an N dangling bond (backed by two Si) with Se in place of the N near the interface of SiO2 on Si3N4, 6.0 Å into the amorphous Si3N4 from interface 2
functional: HISS
remark: one site in one model; shallow levels aren't counted
stable charge with the Fermi level at the VBM of amorphous Si3N4: 2 e
stable charge with the Fermi level at the CBM of amorphous Si3N4: 0.00 e